First-principles data

Calculations on CaAu2Sn2 (C2/m) with DFT (r2SCAN) yield a bulk elastic modulus of 71 GPa.
With r2SCAN+rVV10, we obtain for Cu2ZnMnTe4 (I-42m, no. 121) a closest Cu–Te contact distance of 2.55 angstrom, a closest Zn–Te contact distance of 2.62 angstrom and a closest Mn–Te contact distance of 2.64 angstrom.